Calculated properties

* ordered BTe0.25Se0.75S (space group P1): PET-MAD-S 1.6+D3(BJ) (machine-learned potential) heat of formation -0.3 eV atom⁻¹
* TeSe2 (space group C2), sheet, 2 layers: evGW0@r2SCAN calculated bandgap 2.8 eV
* AsIn7PSb5 (space group P1), point defect As_Sb^× (site 3 of 5), 28-atom cell, from the pure elements: HSE06 (remark: doubtful: it includes the strain energy of another functional's geometry) energy of formation -0.2 eV
* HgIn4Te3 (space group P2/c), point defect Vac_In^× (next to 1 Hg and 5 Te), 32-atom cell, from the pure elements: GAM (remark: doubtful: it includes the strain energy of another functional's geometry) energy of formation -0.4 eV
* Cs2GaLi3O4 (space group Ibam), point defect Mn_Li (site 2 of 2), 1 in 12: r2SCAN (remark: doubtful: the moment doesn't fit the electron count, so bands are partly filled on this k-mesh) total spin moment ms of the cell 4.111 Bohr magnetons, maximum atom-resolved spin moment 3.744 Bohr magnetons
* HfMgNiZn (space group F-43m), point defect In_Mg, 1 in 8: r2SCAN energy of substitution -0.3 eV
* D022 Al3Nb, point defect Sc_Nb, 20% Sc: rev-vdW-DF2 DOS within ~0.4 eV of EF 0.294 states/eV per atom
* Au4InZn3 (space group P4/mmm), point defect Vac_Zn^× (site 1 of 3), 32-atom cell: AM05 (remark: doubtful) DOS within ~0.4 eV of EF 0.283 states/eV per atom